- a-SiO2 slab with 4.1 surface OH per nm², tetrakis(dimethylamido)hafnium adsorbed on a full inhibitor layer of octylphosphonic acid (bound by OctPO3H2 + OH* → PC8H18O3* + H2O; 4.1 per nm²), less one molecule per cell,, 1.45 nm² cell: r2SCAN+rVV10 (remark: one patch of a glass that a learned potential made; the reference layer relaxed to a lower form; the slab has a lower form) d_min(N_molecule–H_inhibitor) 2.53 angstrom, height of the precursor Hf atom above the topmost heavy atom of the undisturbed layer 1.2 angstrom, net Bader charge on the adsorbed molecule 0.02 e
- clean Cu(111), (ethylcyclopentadienyl)(pyrrolyl)ruthenium adsorbed on a full inhibitor layer of butanethiol (bound by BuSH → C4H9S* + ½ H2; 6.1 per nm²), 1.48 nm² cell: r2SCAN+rVV10 d_min(N_molecule–H_inhibitor) 2.47 angstrom, height of the precursor Ru atom above the topmost heavy atom of the undisturbed layer 4.5 angstrom, net Bader charge on the adsorbed molecule 0.00 e